Q: What does PBEsol give for BaCaFeH6 [#216] (remark: doubtful)?
A: The hole mass (harmonic mean over directions) is 6.715 m_e.

Task: estimate the PBE result for HfSn3O8 [Pmmm] (+2.25% shear strain between [100] and [001]) (remark: doubtful: the differences between the cells may be largely numerical noise or rounding).
Answer: hole mass (harmonic mean over directions) 1.605 m_e